Computed values

SnGeSi₄ (Imm2, orthorhombic)
functional: GFN1-xTB (tight binding)
bulk modulus B0: 78 GPa